First-principles data

Q: What does r2SCAN on HSE06 geometries give for H in an interstitial position complexed with a Ga dopant on a Mg site in MgO (charge -1, spin 1/2, about C3v symmetry, nucleus: Mg with 1 H at 1.84 Å and 6 O at 2.11 to 2.25 Å, 2.88 Å from the atom with the most spin, mean of 3 alike) (remark: this charge is never the stable one)?
A: The e²qQ/h for ²⁵Mg is -3.61 MHz and the integrated spin magnetization in the atom's Voronoi volume is 0.004 electrons.